Computed values

Task: estimate the DFT (PBEsol) result for zinc-blende FeN.
Answer: N(E) within ~0.2 eV of EF 0.645 states/eV per atom, ⟨vF⟩ 3.713 10⁵ m/s, Hill shear modulus 77.41 GPa, Young's modulus E in the Hill approximation 213.9 GPa, elastic modulus C11 363.6 GPa and elastic modulus C12 270.9 GPa